When rhombohedral AgCrSeTe [R3m, #160] (under biaxial strain of -1.5% in the (0001) plane) is calculated with optB88-vdW, the DOS within ~0.2 eV of EF is 0.477 states/eV per atom, the average electron speed at the Fermi level is 3.501 10⁵ m/s, the spin polarisation of the electronic states near the Fermi level is 97.55 %, the highest spin magnetic moment among all atomic sites is 3.171 μB, the E_strained − E_unstrained is 2.216 meV/atom and the mean biaxial stress (tension positive) is -0.810 GPa.

We ran PET-OMat-S (machine-learned potential) on triclinic lithium copper tungsten oxide (Li2CuW2O8) [P-1, #2] (-1.5% strain applied along the [100] axis) and found that its E_strained − E_unstrained is 1.095 meV/atom and its σ_uniaxial (tensile > 0) is -2.044 GPa.

When rhombohedral intermetallic TiMo [R-3m, #166] is calculated with DFT (PBE), the density is 7.331 g/cm^3, the average nearest-neighbor distance ⟨dNN⟩ is 2.694 Å, the a is 3.030 Å, the c lattice constant is 12.29 Å and the smallest separation between any molybdenum atom and another atom is 2.694 Å.

We ran DFT (PBE) on tetragonal intermetallic CoPt2Ni9 [P4/mmm, #123] and found that its formation energy from the elements is -0.04 eV/atom.